DFT results

compound & space group & system & functional & remark & stretching force constant between manganese and each of its 3 nearest carbon atoms [eV/Å²] & Mn–C stretching force constant for the 4th nearest C atom [eV/Å²] \\
\hline
4H-SiC & P63mc & Mn on Si's site, 4H polytype, quasi-cubic (k) Si site, charge -1, 4 unpaired electrons & DFT-PBEsol & its small supercell probably lowers the symmetry; rough, as its electronic state depends on the k-points; rough, as an atom is too loosely held to be harmonic; sensitive to a small gap between the defect's levels & 8.3 & 7.5 \\